First-principles data

crystal & symmetry & case & method & result \\
\hline
GeSi$_3$O$_8$ & P2/m, #10 & +2% biaxial strain in the (010) plane & DFT-PBEsol & longest distance from Ge to its first shell of neighbours 1.981 Å; strain normal to the (010) plane -1.020 % \\
SnGeSi$_2$O$_8$ & Pmmm, #47 & +2.4% uniaxial strain along [010], other dimensions held & DFT-PBEsol & mean distance to the nearest neighbour 1.853 Å; shortest distance from O to its first shell of neighbours 1.809 Å; longest distance from O to its first shell of neighbours 2.238 Å \\
β-tellurium trioxide & - & +3.38% shear strain between [0001] and [11-20] & GW (G0W0@PBE) & calculated smallest direct gap 2.781 eV \\
MoNbCSi & Pmm2, #25 & - & DFT (LDA) & energy of formation -0.14 eV per atom \\